Computed values

[TASK] O vacancy with added NH near the interface of amorphous Al₂O₃ on amorphous InGaZnO₄, 2.0 Å into the amorphous Al2O3 from interface 1 (remark: one site in one model; a metastable level in HSE06; the glass itself may hold the carrier; the same calculation in HSE06 missed its lab check): transition level above valence band of amorphous InGaZnO4 (+1/0) = 0.28 eV
[HISS] Sn on Ga's site with added F near the interface of amorphous SiO2 on amorphous InGaZnO4 (model 2), 2.5 Å into the amorphous InGaZnO4 from interface 1 (remark: one site in one model; includes a wider rearrangement of the stack; its depth differs with its charge; the same calculation in HSE06 missed its lab check): transition level above valence band of amorphous InGaZnO4 (+2/0) = 1.00 eV